* Nb3W2Mo4 (P-3m1): r²SCAN (remark: −2.30 eV and −2.34 eV on other faces) meta-GGA (r2SCAN) adsorption energy for *O -1.51 eV
* Ta3SiC2 (P6_3/mmc), (10-10) face: r²SCAN meta-GGA (r2SCAN) adsorption energy for *O -1.515 eV
* Zr2PtSi2 (C2/m), (20-1) surface, slab: large: r²SCAN meta-GGA (r2SCAN) adsorption energy for *O -2.347 eV
* FeTe2 (Pa-3), (211) surface: r²SCAN meta-GGA (r2SCAN) adsorption energy for *O 0.874 eV, r2SCAN-calculated adsorption energy E_ads for OOH 3.30 eV, r2SCAN adsorption energy of O relative to that of OOH -2.42 eV